Calculated properties

At the rev-vdW-DF2 level, an ordered monolayer of the thiol C12H23F3S (R-SH → RS* + H*, R = 12,12,12-trifluorododecyl, H* on a surface anion) on clean α-Al2O3(0001) surface (remark: not checked against measurements; a small difference, which magnifies errors) shows a reaction energy per additional molecule as coverage goes from 2.56 to 3.41 nm⁻² (negative if favourable) of -2.5 eV.
According to HSE06-D3(BJ)//r2SCAN+rVV10, an inhibitor layer of bis(dimethylamino)dimethylsilane (bound by SiMe2(NMe2)2 + 2 H* → SiC4H13N* + C2H7N) on model native oxide of W: a-WO3, 4.1 OH nm⁻² (1.46 nm² surface unit cell) (remark: r2SCAN+rVV10 missed its lab check on layers' densities and losses; one patch of a glass that a learned potential made; the first product reacted further) has a ΔE per molecule added, θ = 0 → 0.7 nm⁻² of -1.88 eV, a ΔE per molecule added, θ = 0.7 → 1.4 nm⁻² of -1.38 eV and a ΔE per molecule added, θ = 1.4 → 2 nm⁻² of -0.78 eV.
According to rev-vdW-DF2, an ordered monolayer of the phosphonic acid C8H19O3P (R-PO(OH)2 → RPO3H* + ½ H2, R = octyl) on bare (111)-oriented gold surface (remark: not checked against measurements; without the herringbone reconstruction; a small difference, which magnifies errors) has a reaction energy per additional molecule as coverage goes from 3.43 to 3.92 nm⁻² (negative if favourable) of -0.9 eV and a reaction energy per additional molecule as coverage goes from 3.92 to 4.58 nm⁻² (negative if favourable) of -1.3 eV.
According to rev-vdW-DF2//r2SCAN+rVV10, an inhibitor layer of bis(dimethylamino)dimethylsilane (bound by SiMe2(NMe2)2 + H* → SiC4H12N* + C2H7N) on β-Si3N4(0001) surface terminated with 6.0 OH nm⁻² and 6.0 NH nm⁻² (1.50 nm² surface unit cell) (remark: r2SCAN+rVV10 missed its lab check on layers' densities and losses; the slab has a lower form) has a ΔE per molecule added, θ = 0 → 0.7 nm⁻² of -1.08 eV, a ΔE per molecule added, θ = 0.7 → 1.3 nm⁻² of -1.01 eV, a ΔE per molecule added, θ = 1.3 → 2 nm⁻² of -1.03 eV and a ΔE per molecule added, θ = 2 → 2.7 nm⁻² of 0.40 eV.
At the rev-vdW-DF2 level, an ordered monolayer of the thiol C11H24S (R-SH → RS* + ½ H2, R = undecyl) on bare (100)-oriented copper surface (remark: not checked against measurements; without the metal adatoms that real thiolates bind; a small difference, which magnifies errors) shows a reaction energy per additional molecule as coverage goes from 3.94 to 4.51 nm⁻² (negative if favourable) of -2.1 eV and a reaction energy per additional molecule as coverage goes from 4.51 to 5.26 nm⁻² (negative if favourable) of -2.4 eV.
At the BEEF-vdW on rev-vdW-DF2 geometries level, an ordered monolayer of the carboxylic acid C7H6O2 (R-COOH → RCOO* + H*, R = phenyl, H* on a surface anion) on bare monoclinic HfO2(-111) (remark: not checked against measurements; a small difference, which magnifies errors) shows a reaction energy per additional molecule as coverage goes from 2.29 to 4.58 nm⁻² (negative if favourable) of -1.5 eV.
At the optB88-vdW on rev-vdW-DF2 geometries level, an ordered monolayer of the silanetriol C11H24O3Si (O-H* + R-Si(OH)3 → O-Si(OH)2R* + H2O, R = undec-10-enyl) on α-quartz SiO2(0001) surface with a geminal silanol density of 9.7 nm⁻² (remark: not checked against measurements; the silanes aren't cross-linked; a small difference, which magnifies errors; at one density or more, includes a rearrangement of the surface) shows a reaction energy per additional molecule as coverage goes from 3.25 to 4.87 nm⁻² (negative if favourable) of -2.0 eV.
At the optB88-vdW//r2SCAN+rVV10 level, an inhibitor layer of acetic acid (bound by AcOH + OH* → C2H3O2* + H2O) on Mo native oxide, modeled as a-MoO3 with 4.1 OH/nm² (1.46 nm² surface unit cell) (remark: r2SCAN+rVV10 missed its lab check on layers' densities and losses; one patch of a glass that a learned potential made; the full layer is unfavourable at 200 °C and 100 Pa) shows a ΔE per molecule added, θ = 3.4 → 4.1 nm⁻² of 0.48 eV.